Computed values

Task: estimate the rev-vdW-DF2 on r2SCAN+rVV10 geometries result for the reaction Ta-O + H2O → Ta-OH + H-O of one molecule with one Ta-O bond in Ta2O5 in the amorphous state (one bond chosen as representative, 2.07 Å long, coordination 6 O at the attacked Ta and 3 Ta at the leaving O, angles to the bond at that O 106° and 106°) (remark: not checked against measurements; a learned potential made the glass; other bonds change too; the search is unsure in glasses with a metal).
Answer: energy of the molecule beside the bond before it reacts (relative to the free gas and the empty glass) 0.27 eV

Q: What does HSE06 on r2SCAN geometries (VASP) give for Be on Ga's site at the intrinsic stacking fault on (111) in GaP [F-43m] (charge -1) (remark: not checked against measurements; uncertain by about 0.005 eV from the potential step across the fault)?
A: The segregation energy (on the site nearest the fault plane, negative if bound, from the side of the polar fault on which the guest's energy is lower) is 0.039 eV and the segregation energy (on the lowest site near the fault, negative if bound, from the side of the polar fault on which the guest's energy is lower) is 0.002 eV.

Q: What does PBEsol on rescaled r2SCAN geometries give for a suspended 1.27 nm diameter [111]-oriented nanowire of cubic copper (Cu) [Fm-3m] (69 atoms per period) (remark: this method missed its lab check on elements' work functions)?
A: The work function is 4.41 eV.

Task: estimate the HSE06 (partly with r2SCAN force constants) + T-matrix and Boltzmann transport result for a H interstitial in cubic carbon (C) [Fd-3m] (charge state -1, free-carrier scattering neglected, defect concentration 1 × 10²⁰ cm⁻³) (remark: the same calculation in r2SCAN missed its lab check on dopants that give free carriers; from a small supercell, whose images affect the defect strongly).
Answer: reduction of the lattice thermal conductivity at 300 K 54 % and added thermal resistivity at 300 K 0.46 m K/kW

Task: estimate the rev-vdW-DF2//r2SCAN+rVV10 result for the reaction O-[C4H12NSi]* + MoO2Cl2 → O-MoOCl2(O[C4H12NSi])* at a full inhibitor layer of bis(dimethylamino)dimethylsilane (bound by SiMe2(NMe2)2 + H* → SiC4H12N* + C2H7N; 2.0 per nm²), less one molecule per cell, on β-Si3N4(0001) with 6.0 × 10¹⁴ cm⁻² OH and 6.0 × 10¹⁴ cm⁻² NH (A = 1.50 nm² per cell) (remark: not checked against measurements; the slab has a lower form).
Answer: transition-state energy (relative to the separated reactants) 1.49 eV, activation barrier (from the adsorbed state) 2.25 eV and reaction energy (from the separated reactants to the adsorbed products) -0.36 eV

Q: What does ωB97X-D3(BJ) give for an intermediate species in the vapor-phase ligand exchange of MoOCl4 with Al(CH3)3 producing MoO(CH3)Cl3 and Al(CH3)2Cl (singlet, both breaking and forming bonds present)?
A: The Al-Cl distance (bond that the reaction forms) is 2.27 Å and the Al-Cl Mayer bond order (bond that the reaction forms) is 0.54.

Task: estimate the hybrid DFT (HSE06) result for F incorporated on the O sublattice paired with a missing O atom in hafnon (hafnium silicate) (at the energy minimum of the migration path) (remark: a rival form or path lies close; not checked against measurements).
Answer: lowest principal value of the elastic dipole (positive if it expands the crystal) (charge +1, Fermi level at the valence band top) -8.5 eV, middle principal value of the elastic dipole (positive if it expands the crystal) (charge +1, Fermi level at the valence band top) -3.6 eV and highest principal value of the elastic dipole (positive if it expands the crystal) (charge +1, Fermi level at the valence band top) -0.2 eV

Q: What does r2SCAN+rVV10 give for the reaction Y* + TiCl4(g) → [1 Ti in Y's place, with 1 Cl adsorbed]* + YCl3(g) at a top Y atom (originally bonded to 5 O) on clean bixbyite Y2O3(111) (surface area of 1.94 nm² per cell) (remark: not checked against measurements)?
A: The reaction energy of the conversion is -1.62 eV.

Task: estimate the PBE0-D3(BJ)//ωB97X-D3(BJ) result for the gas-phase dissociation CuCp(SMe2) → CuCp + Me2S (remark: not checked against measurements).
Answer: bond dissociation energy at 0 K 1.68 eV

Task: estimate the r2SCAN on HSE06 geometries result for O on C's site in 3C-SiC [F-43m] (3C polytype, charge +1, spin 1/2, about Td symmetry, nucleus: Si with 3 C at 1.84 Å and 1 O at 2.02 Å, with the most spin, mean of 4 alike) (remark: the cell is far too small for this state; the isotropic part lacks core polarization).
Answer: isotropic ²⁹Si hyperfine coupling a -15.3 MHz and axial ²⁹Si hyperfine coupling b (A∥ = a + 2b) -5.29 MHz

Task: estimate the LAK on r2SCAN geometries result for an O atom (bonded to 4 In at 2.12 to 2.19 Å) in In2O3 in the amorphous state (defect-free, melt-quenched sample 3) (remark: such values missed their lab check; a learned potential made the glass).
Answer: quadrupole coupling C_Q of ¹⁷O 1.50 MHz

Q: What does DFT (r2SCAN) give for F interstitial in amorphous In-Ga-O (In:Ga = 2:1) (site of a threefold-coordinated fluoride anion at charge -1, F bound to Ga at 2.19 Å and In at 2.25 and 2.32 Å, E_F at the bottom of the conduction band, with respect to ½F2) (remark: a learned potential made the glass; not checked against measurements; one site in one model)?
A: The formation energy (charge -1) is -2.81 eV.

Task: estimate the LAK on r2SCAN geometries result for ZnO (space group P63mc) doped with 1.2×10²¹ cm⁻³ Y (2.78% of the Zn sublattice) (neutral dopants in a periodic supercell, undoped r2SCAN lattice parameters, without SOC) (remark: not checked against measurements).
Answer: shift of the valence band edge on doping (aligned at the host's cores) -0.018 eV, spectral weight kept by the valence band edge 90 %, share of the valence band edge on Y 0.1 %, shift of the conduction band edge on doping (aligned at the host's cores) 0.028 eV, spectral weight kept by the conduction band edge 96 % and share of the conduction band edge on Y 1.8 %

Q: What does HSE06 ΔSCF on r2SCAN+rVV10 geometries give for a Zr atom (in a molecule with no bond to the surface; bonded to 3 N and 5 C) of intact adsorbed ZrCp(NMe2)3 on CH3-functionalized a-SiO2 with 4.1 Si-CH3 sites per nm² (coverage = 0.69/nm2) (remark: not checked against measurements; one small patch, and a learned potential made the glass; less sure for a transition metal in a compound)?
A: The core-level Zr 3d5/2 binding-energy shift (relative to Zr bonded to 3 N and 5 C in gaseous ZrCp(NMe2)3) is -0.66 eV.

Task: estimate the RPBE//rev-vdW-DF2 result for the carbon-depositing step CH3CC* → CH3C* + C* on silicon-terminated Mo3Si(110).
Answer: activation barrier from the adsorbed reactant 1.58 eV

Q: What does r2SCAN+rVV10 give for polar Pca2₁ ZrO2 containing Y on 12.5% of cation sites together with compensating O-site vacancies on 3.12% of O sites (film orientation (111), 0% biaxial strain, Zr28Y4O62 simulation cell, one quasi-random structure) (remark: a more distorted form of the stress-free polar phase is lower)?
A: The mean Born effective charge of Y is 3.99 e, the mean Born effective charge of Zr is 5.29 e and the mean Born effective charge of O is -2.65 e.

Task: estimate the DFT (r2SCAN) result for an O atom (bonded to 2 In, 1 Ga and 1 Zn; 3.91 Å from the defect) at interstitial H (charge +1; as a hydroxyl; nearest metals In at 2.6 Å, In at 2.6 Å, In at 2.7 Å, Ga at 2.8 Å and Ga at 2.9 Å) in amorphous In-Ga-Zn oxide (In:Ga:Zn = 3:1:2) (remark: such values missed their lab check; a learned potential made the glass).
Answer: quadrupole coupling C_Q of ¹⁷O 2.10 MHz and field-gradient asymmetry η 0.73

Task: estimate the DFT (r2SCAN) result for interstitial H in amorphous In-Zn oxide (In:Zn = 1:1) (162-atom sample no. 1, Fermi level at the conduction band minimum, against ½H2) (remark: a learned potential made the glass; not checked against measurements).
Answer: formation energy at the most stable site (charge +1) -1.32 eV and formation energy at the most stable site (charge -1, counting only the hydride at -1) 1.01 eV

Q: What does LAK on r2SCAN geometries give for an O atom (bonded to 2 In and 2 Ga; 3.97 Å from the defect) at an O vacancy (charge +2; the missing O was bonded to 2 In and 1 Ga; nearest metals In at 2.5 Å, In at 2.6 Å, Ga at 2.6 Å, Ga at 3.2 Å and Zn at 3.2 Å) in InGaZnO4 (amorphous, quench rate = 3 K/ps) (remark: such values missed their lab check; a learned potential made the glass)?
A: The quadrupole coupling C_Q of ¹⁷O is -1.89 MHz.

Q: What does ωB97M(2)//PBE0-D3(BJ) give for the gas-phase reaction BH2(OSiMe3) → BH2 + OSiMe3 (remark: not checked against measurements)?
A: The bond dissociation enthalpy at 298 K is 640.7 kJ/mol.

Task: estimate the DD-PBE0 on HSE06 geometries result for a C interstitial in zinc-blende Si0.5Ge0.5 [F-43m] (an ordered alloy, charge -1, spin 1/2, about Cs symmetry, nucleus: Si with 4 Ge at 2.38 to 2.40 Å, 5.74 Å from the atom with the most spin, mean of 4 alike) (remark: the isotropic part lacks core polarization).
Answer: isotropic ²⁹Si hyperfine coupling a -21.1 MHz and axial ²⁹Si hyperfine coupling b (A∥ = a + 2b) -1.30 MHz

Q: What does r2SCAN+rVV10 give for the etch step HF(g) → F (on 1 Al) + H (on 1 N) (HF splitting its H-F bond, starting over Al and N) on clean AlN(10-10) (simulation cell of 0.93 nm²) (remark: not checked against measurements)?
A: The reaction energy (from the separated reactants to the product) is -3.71 eV.

Q: What does DFT (r2SCAN) give for an In atom (with a share of the trapped electrons; neighbours O at 2.06, 2.07, 2.18 and 2.18 Å; nearest metal In at 2.72 Å; 2.48 Å from the defect) at interstitial H (charge -1; as a hydroxyl; nearest metals Ga at 2.3 Å, In at 2.5 Å, In at 2.5 Å, In at 2.8 Å and Ga at 2.9 Å) in amorphous In-Ga-Zn oxide (In:Ga:Zn = 3:1:1) (remark: such values missed their lab check, which had only other elements; a learned potential made the glass; it may ionize in a larger cell; metals trap two of the electrons, and in HSE06 such forms are almost never as stable as charge +1; includes a lasting rearrangement of the glass)?
A: The quadrupole coupling C_Q of ¹¹⁵In is -201 MHz and the field-gradient asymmetry η is 0.81.

Task: estimate the harmonic transition-state theory on rev-vdW-DF2 result for the reaction TiCpCl2* → TiCl2* + (Cp)* on Si-terminated C54-TiSi2(111) (remark: this method missed its lab check on barriers; the saddle is mainly another motion than the bond's breaking).
Answer: log10 of the forward rate constant in s⁻¹ (200 °C) 2.5, log10 of the forward rate constant in s⁻¹ (300 °C) 4.4 and log10 of the forward rate constant in s⁻¹ (400 °C) 5.7